Mg5O2Te3 (I-4m2); r²SCAN; minimum optical phonon frequency ω_min at the Γ point (imaginary modes negative) 20.37 1/cm; relative permittivity ε_r (electronic contribution, averaged over directions) 4.925; directionally averaged long-wavelength refractive index 2.219
LaIrSiN (P4/nmm); GGA-PBEsol; minimum optical phonon frequency ω_min at the Γ point (imaginary modes negative) 97.93 1/cm; phonon contribution to the basal-plane electrical resistivity at 300 K 40.52 μΩ·cm; phonon contribution to the c-axis resistivity at 300 K 30.08 μΩ·cm; e-ph coupling constant 0.517; 300 K electron mean free path 5.207 nm
Cr3Si (Pm-3n), -3.6% biaxial strain in the (001) plane; HSE; minimum optical phonon frequency ω_min at the Γ point (imaginary modes negative) 226.9 1/cm
CuSbF6 (R-3); GGA-PBEsol; minimum optical phonon frequency ω_min at the Γ point (imaginary modes negative) 20.78 1/cm